Calculated properties

[r2SCAN+rVV10] Cs2FeGaS4 (C2): me* at 14° from [10−1] = 15 m0, electron effective mass along the b axis = 46 m0
[DFT (r2SCAN)] Ca4AsP2 (I-42d): partial DOS of Ca 3d states at EF per eV and Ca atom = 0.28, partial DOS of As 4s states at EF per eV and As atom = 0.006, partial DOS of As 4p states at EF per eV and As atom = 1.55, partial DOS of P 3p states at EF per eV and P atom = 1.28